## Ir2RhSn4 (space group #12)
DFT-r2SCAN results
reflectance (450 nm): 44 %
reflectance (550 nm): 51 %
reflectance (633 nm): 52 %
reflectance (650 nm): 52 %

## Pt3Rh (space group #221)
DFT-r2SCAN results
site moments (Rh): 0.84 μB
site moments (Pt): 0.43 μB

## AsLa4S3 (space group #221)
r²SCAN+rVV10 results
shear modulus: 45.6 GPa
Young's modulus: 116 GPa
Poisson ratio: 0.27
density: 5.73 g/cm³
hydrostatic bulk modulus: 82.9 GPa
universal anisotropy index: 1.7

## RhAu2Zn (space group P4/mmm)
DFT-r2SCAN results
resistivity times mean free path along worst axis: 10.3 ×10⁻¹⁶ Ω m²